Computed values

r2SCAN+rVV10 with HSE06 band edges gives Cl_{As} in ordered AlSb0.75As0.25 in P-43m, No. 215 (ordered phase of the alloy, optimal growth conditions for incorporation, chemical potentials of -2.47 eV (Cl) and -1.22 eV (As) relative to their elemental references) (remark: the defect may not keep this charge in a larger cell; not checked against measurements) a formation energy at the VBM for charge state -1 of 4.33 eV.